{"compound": "pristine platinum (111) surface", "system": "one impact of a neutral 6.8 eV Xe atom, 45° off normal, 0 K slab, initial line of flight 1.37 and 0.74 Å from two Pt atoms of the top layer, depth z positive into the slab from the outermost host atom", "method": "r2SCAN molecular dynamics", "remark": "one trajectory, not a mean", "Ek(projectile) at t = 113.1 fs [eV]": 3.69, "Ek(projectile) at t = 136.5 fs [eV]": 3.50, "Ek(projectile) at t = 191 fs [eV]": 4.17, "Ek(projectile) at t = 243.1 fs [eV]": 4.24, "Ek(projectile) at t = 295.3 fs [eV]": 4.20, "Ek(projectile) at t = 347.7 fs [eV]": 4.16}
{"compound": "amorphous Si3N4 bearing fluorine and NH in a rearranged geometry", "system": "one impact of a neutral 25 eV Ar atom, incident along the normal, aimed at a point 0.1 Å from the highest Si atom, on a line that passes 0.69 Å from F 0.6 Å above the top and 0.10 Å from Si 0.8 Å below the top, slab at 0 K, depths below the host's highest atom, negative above it", "method": "r2SCAN molecular dynamics", "remark": "one trajectory, not a mean; a learned potential made the glass", "Ek(projectile) at t = 1.2 fs [eV]": 25.01, "Ek(projectile) at t = 7.1 fs [eV]": 24.86, "Ek(projectile) at t = 13.1 fs [eV]": 23.07, "Ek(projectile) at t = 19.7 fs [eV]": 13.94, "Ek(projectile) at t = 29.1 fs [eV]": 7.20, "Ek(projectile) at t = 42.2 fs [eV]": 3.38}
{"compound": "pristine copper (111) surface", "system": "one impact of a neutral 5 eV H atom, perpendicular incidence, nominal impact point 0.1 Å from the topmost Cu, incidence axis 0.10 Å from Cu in the top layer and 1.36 Å from Cu 2.1 Å below that layer, Ts = 0 K, evaluated at the projectile's force maximum", "method": "r2SCAN molecular dynamics", "remark": "the total energy wasn't well conserved; one trajectory, not a mean; leaves out the loss to the electrons, which may be larger", "Ek(projectile) [eV]": 0.23}
{"compound": "Si(100)-(2×1):F with one F per dimer Si atom", "system": "one impact of a neutral 25 eV Ar atom, incident along the normal, aimed at a point 0.1 Å from the middle of the widest gap between the top atoms, on a line that passes 1.89 Å from Si 1.2 Å below the top and 0.15 Å from Si 2.5 Å below the top, slab at 0 K, depths below the host's highest atom, negative above it", "method": "r2SCAN molecular dynamics", "remark": "one trajectory, not a mean", "Ek(projectile) at t = 1.2 fs [eV]": 25.03, "Ek(projectile) at t = 7.1 fs [eV]": 25.02, "Ek(projectile) at t = 13 fs [eV]": 24.95, "Ek(projectile) at t = 18.9 fs [eV]": 24.86, "Ek(projectile) at t = 24.9 fs [eV]": 24.36, "Ek(projectile) at t = 31 fs [eV]": 22.14}
{"compound": "bare W(100)", "system": "one impact of a neutral 15 eV He atom, incident along the normal, on a line that passes 0.55 Å from W at the top and 1.49 Å from W 1.5 Å below the top, slab at 0 K, depths below the host's highest atom, negative above it", "method": "r2SCAN molecular dynamics", "remark": "one trajectory, not a mean", "Ek(projectile) at t = 0.5 fs [eV]": 14.97, "Ek(projectile) at t = 2.9 fs [eV]": 14.91, "Ek(projectile) at t = 5.3 fs [eV]": 14.75, "Ek(projectile) at t = 7.8 fs [eV]": 13.71, "Ek(projectile) at t = 11 fs [eV]": 2.98, "Ek(projectile) at t = 11.5 fs [eV]": 4.32}
{"compound": "graphite(0001) surface", "system": "one impact of a neutral 5 eV Ar atom, 45° off normal, 0 K slab, initial line of flight 1.90 and 1.47 Å from two C atoms of the top layer, depth z positive into the slab from the outermost host atom", "method": "r2SCAN molecular dynamics", "remark": "the total energy wasn't well conserved; one trajectory, not a mean", "Ek(projectile) at t = 1.3 fs [eV]": 5.03, "Ek(projectile) at t = 15.6 fs [eV]": 4.91, "Ek(projectile) at t = 28.6 fs [eV]": 4.37, "Ek(projectile) at t = 44.2 fs [eV]": 3.09, "Ek(projectile) at t = 49.4 fs [eV]": 2.73, "Ek(projectile) at t = 62.4 fs [eV]": 2.32}
{"compound": "fluorinated monoclinic HfO2(-111) surface with 18.3 F atoms per nm²", "system": "one impact of a neutral 25 eV H atom, 0° off-normal, 0 K slab, initial line of flight 1.14 Å from F (1.0 Å above z = 0) and 1.30 Å from Hf (0.5 Å below), depth z positive into the slab from the outermost host atom", "method": "r2SCAN molecular dynamics", "remark": "one trajectory, not a mean", "Ek(projectile) at t = 0.1 fs [eV]": 25.02, "Ek(projectile) at t = 1 fs [eV]": 24.98, "Ek(projectile) at t = 2 fs [eV]": 24.73, "Ek(projectile) at t = 2.9 fs [eV]": 23.94, "Ek(projectile) at t = 3.8 fs [eV]": 23.28, "Ek(projectile) at t = 4.8 fs [eV]": 22.69}
{"compound": "rearranged form of amorphous SiO2 with F", "system": "one impact of a neutral 25 eV Ar atom, incident along the normal, on a line that passes 0.81 Å from F at the top and 1.47 Å from Si 1.3 Å below the top, slab at 0 K, at the moment of the greatest force on the projectile", "method": "r2SCAN molecular dynamics", "remark": "the total energy wasn't well conserved; one trajectory, not a mean; a learned potential made the glass", "Ek(projectile) [eV]": 13.17}
{"compound": "pristine ruthenium (0001) surface", "system": "one impact of a neutral 35 eV Ar atom, normal incidence, aimed 0.1 Å from the center of the widest gap in the top layer, impact parameters 1.46 and 1.58 Å to two top-layer Ru atoms, slab temperature 0 K, depth measured from the topmost host atom (negative above it)", "method": "r2SCAN molecular dynamics", "remark": "one trajectory, not a mean", "Ek(projectile) at t = 41 fs [eV]": 1.75, "Ek(projectile) at t = 107.2 fs [eV]": 1.57, "Ek(projectile) at t = 129.7 fs [eV]": 1.96, "Ek(projectile) at t = 150.2 fs [eV]": 2.21, "Ek(projectile) at t = 189.5 fs [eV]": 2.29}
{"compound": "one-layer-thick 2D MoS2", "system": "one impact of a neutral 15 eV Ar atom, incident along the normal, aimed at a point 0.1 Å from the highest Mo atom, on a line that passes 1.77 Å from S at the top and 1.80 Å from S at the top, slab at 0 K, depths below the host's highest atom, negative above it", "method": "r2SCAN molecular dynamics", "remark": "one trajectory, not a mean", "Ek(projectile) at t = 75.4 fs [eV]": 2.08, "Ek(projectile) at t = 93.7 fs [eV]": 3.37, "Ek(projectile) at t = 109.1 fs [eV]": 4.00, "Ek(projectile) at t = 123.8 fs [eV]": 4.11}